Calculated properties

At the DFT-r2SCAN level, YPt₃Si [I4mm] shows an imaginary part of the interband dielectric function at 3 eV of 12 and an imaginary part of the interband dielectric function at 5 eV of 6.4.